First-principles data

magnesium difluoride (MgF2) (Imma), bismuth atom occupying a magnesium lattice site (Bi_Mg), 1 in 8 by PBE+D4 (remark: doubtful: it includes the strain energy of another functional's geometry) => substitution energy 5.6 eV
Ga3AlN4 (P3m1), germanium atom occupying a nitrogen lattice site (Ge_N) (site 3 of 4), 1 in 16 by DFT-PBEsol => substitution energy 5.6 eV
ZrTiO4 (I-4m2), Sc substituting for Ti, under -1% of biaxial strain in the (001) plane, 1 in 5 by PET-OMat-S+D3(BJ) (machine-learned potential) => substitution energy 0.5 eV
pyrite-type HAlO2, phosphorus atom occupying an oxygen lattice site (P_O), 1 in 16 by DFT-PBE (remark: doubtful: it includes the strain energy of another functional's geometry) => substitution energy 8.1 eV
TaSiC2 (P63mc), nitrogen atom occupying a carbon lattice site (N_C) (next to 3 Si and 1 Ta), 1 in 16 by MACE-MPA-0 (machine-learned potential) => substitution energy -1.4 eV
Mg2Zn3O5 (R3m), Al substituting for Zn (site 2 of 3), 1 in 9 by BLYP (remark: doubtful: it includes the strain energy of another functional's geometry) => substitution energy -2.5 eV
AlB5N6 (Cm), selenium atom occupying a nitrogen lattice site (Se_N) (site 2 of 6), 1 in 18 by rVV10 => substitution energy 4.8 eV
Cu2HfP2 (P-3m1), tellurium atom occupying a phosphorus lattice site (Te_P), 1 in 12 by DFT-PBE (remark: doubtful: it includes the strain energy of another functional's geometry) => substitution energy 1.5 eV
Sr2MgB2S6 (C2/m), nitrogen atom occupying a sulfur lattice site (N_S) (3-fold site), 1 in 18 by SevenNet-l3i5 (machine-learned potential) => substitution energy 1.2 eV
WMo3STe7 (Pm), chlorine atom occupying a sulfur lattice site (Cl_S), 1 in 4 by DFT (LDA) (remark: doubtful: it includes the strain energy of another functional's geometry) => substitution energy 0.4 eV
In2AlAs3 (I-4m2), silicon atom occupying an arsenic lattice site (Si_As) (next to 2 Al and 2 In), 1 in 15 by PBE+D3 (remark: doubtful: it includes the strain energy of another functional's geometry) => substitution energy 1.8 eV
GeSi4C5 (P3m1), gallium atom occupying a silicon lattice site (Ga_Si) (site 2 of 4), 1 in 16 by r2SCAN+rVV10+SOC (remark: doubtful) => substitution energy 2.4 eV
InAlP2 (P1), tin atom occupying an aluminum lattice site (Sn_Al) (site 4 of 4), 1 in 8 by DFT-PBE (remark: doubtful) => substitution energy 2.0 eV
beta-lithium orthophosphate, fluorine atom occupying an oxygen lattice site (F_O) (site 2 of 3), 1 in 16 by DFT-PBEsol => substitution energy 2.0 eV
C15 TiCo2, nickel atom occupying a cobalt lattice site (Ni_Co), 1 in 16 by SevenNet-l3i5 (machine-learned potential) => substitution energy 0.0 eV
Nb2CN (Pm), oxygen atom occupying a carbon lattice site (O_C) (site 1 of 3), 1 in 6 by SevenNet-l3i5 (machine-learned potential) => substitution energy -1.7 eV
orthorhombic dibarium silicate (Pnma), tin atom occupying a silicon lattice site (Sn_Si), 1 in 4 by optB86b-vdW (remark: doubtful: it includes the strain energy of another functional's geometry) => substitution energy 5.7 eV
TaNbC (C2/m), F substituting for C, under +1.5% of biaxial strain in the (11-20) plane, 1 in 8 by r2SCAN+SOC (remark: doubtful: it includes the strain energy of another functional's geometry) => substitution energy 0.9 eV
Al4Se3S (P3m1), germanium atom occupying an aluminum lattice site (Ge_Al) (site 4 of 4), 1 in 16 by PBE+D3(BJ) => substitution energy 1.5 eV
rutile titanium(IV) oxide (P42/mnm), zirconium atom occupying a titanium lattice site (Zr_Ti), 1 in 8 by PET-OMat-S (machine-learned potential) => substitution energy -1.0 eV
hexagonal close-packed aluminium, indium on a lattice site (In_Al), 1 in 48 by PBE+D3(BJ) (remark: doubtful: it includes the strain energy of another functional's geometry) => substitution energy 0.9 eV
fluorite-type CoSi2 (Fm-3m), Zn substituting for Co, 1 in 8 by DFT-PBEsol => substitution energy 2.4 eV
W3MoSe4Te4 (P3m1), P substituting for Se (site 3 of 4), 1 in 12 by MACE-MPA-0+D3(BJ) (machine-learned potential) => substitution energy 1.0 eV
TaNbN2 (P-6), Zr substituting for Ta (3-fold site), 1 in 9 by PET-OMAD-S (machine-learned potential) => substitution energy -0.6 eV